Calculated properties

Crystal & Space group & Case & Functional & Average isomer shift relative to InSb [mm/s] \\
\hline
Ca₃InSb₃ & Pnma & 121Sb Mössbauer spectrum & r²SCAN+rVV10 & 0.89 \\
SrSb₃Te₆ & P2₁/m & 121Sb Mössbauer spectrum & r²SCAN+rVV10 & -5.34 \\